Calculated properties

crystal & space group & functional & ΔE$_{coh}$ (DMC − DFT) [eV per atom] \\
\hline
CaSi2P2O2 & Fdd2 & diffusion Monte Carlo on cohesion (with LDA's fixed nodes, against r2SCAN) & -0.10 \\
TeSeO$_{4}$ & Pmc2$_{1}$ & diffusion Monte Carlo on cohesion (with LDA's fixed nodes, against r2SCAN+rVV10) & -0.31 \\
Be2C & Fm-3m & diffusion Monte Carlo on cohesion (with LDA's fixed nodes, against r2SCAN) & -0.30 \\
Ca$_{3}$Si$_{4}$ & P6$_{3}$/m & diffusion Monte Carlo on cohesion (with LDA's fixed nodes, against r2SCAN) & -0.29 \\
Y$_{2}$Zr$_{4}$O$_{11}$ & Cm & diffusion Monte Carlo on cohesion (with LDA's fixed nodes, against r2SCAN) & 0.12 \\
YScO3 & R3c & diffusion Monte Carlo on cohesion (with LDA's fixed nodes, against r2SCAN) & 0.03 \\
wurtzite-derived Mg$_{2}$SbN$_{3}$ & - & diffusion Monte Carlo on cohesion (with LDA's fixed nodes, against r2SCAN) & 0.04 \\
Sb$_{2}$TeSe$_{2}$ & R3m & diffusion Monte Carlo on cohesion (with LDA's fixed nodes, against r2SCAN+rVV10) & -0.12 \\
NaLiBeS$_{2}$ & P3m1 & diffusion Monte Carlo on cohesion (with LDA's fixed nodes, against r2SCAN+rVV10) & -0.17 \\
RbSbO3 & R-3 & diffusion Monte Carlo on cohesion (with LDA's fixed nodes, against r2SCAN) & 0.10 \\
MgIBr & P3m1 & diffusion Monte Carlo on cohesion (with LDA's fixed nodes, against r2SCAN+rVV10) & -0.11 \\
MgB2O4 & Pccn & diffusion Monte Carlo on cohesion (with LDA's fixed nodes, against r2SCAN) & -0.04 \\
LiBe$_{3}$BO$_{5}$ & Pmn2$_{1}$ & diffusion Monte Carlo on cohesion (with LDA's fixed nodes, against r2SCAN) & -0.11 \\
barium triselenide & P$\bar{4}$2$_{1}$m & diffusion Monte Carlo on cohesion (with LDA's fixed nodes, against r2SCAN) & -0.05 \\
MgZrN$_{2}$ & R$\bar{3}$m & diffusion Monte Carlo on cohesion (with LDA's fixed nodes, against r2SCAN) & 0.05 \\
rock-salt calcium sulphide & Fm$\bar{3}$m & diffusion Monte Carlo on cohesion (with LDA's fixed nodes, against r2SCAN) & -0.15 \\
Cs$_{4}$PH$_{2}$I$_{3}$ & Fmm2 & diffusion Monte Carlo on cohesion (with LDA's fixed nodes, against r2SCAN) & 0.11 \\
BaZrN$_{2}$ & I$\bar{4}$2d & diffusion Monte Carlo on cohesion (with LDA's fixed nodes, against r2SCAN) & 0.01 \\
cesium fluorosilicate & Fm$\bar{3}$m & diffusion Monte Carlo on cohesion (with LDA's fixed nodes, against r2SCAN) & 0.02 \\
wurtzite silicon carbide & - & diffusion Monte Carlo on cohesion (with LDA's fixed nodes, against r2SCAN+rVV10) & -0.07 \\
Be4AlC2N & P63mc & diffusion Monte Carlo on cohesion (with LDA's fixed nodes, against r2SCAN+rVV10) & -0.34 \\
tetraiodosilane & Pbcn & diffusion Monte Carlo on cohesion (with LDA's fixed nodes, against r2SCAN) & 0.10 \\
quartz-type aluminium arsenate & - & diffusion Monte Carlo on cohesion (with LDA's fixed nodes, against r2SCAN) & 0.08 \\
paratellurite (tellurium dioxide) & - & diffusion Monte Carlo on cohesion (with LDA's fixed nodes, against r2SCAN+rVV10) & -0.33 \\